Simulation summary

Compound  Symmetry  System  Theory  Calculated smallest direct gap [eV]  Energy relative to the unstrained cell [meV/atom]  Mean in-plane stress, positive in tension [GPa]
SnPbGe3Si3  Pm  biaxially strained by +1.6% in the (001) plane  PBEsol0  0.771  7.505  2.851